First-principles data

Rb2SnCl6 (space group P-3m1) by r2SCAN (remark: doubtful) -> m_h* (harmonic average over directions) 1.738 mₑ